Simulation summary

Crystal & Method & Remark & Result \\
\hline
LaSn$_3$(111) on top of rhombohedral InSe(0001) & r2SCAN+rVV10 & this method failed a lab check: work of separation & work of separation 0.464 J/m² \\
Na(110) on top of HfSi(210) & r2SCAN+rVV10 & - & work of separation 0.984 J/m²; shortest distance across 2.83 Å; contact potential -1.26 eV \\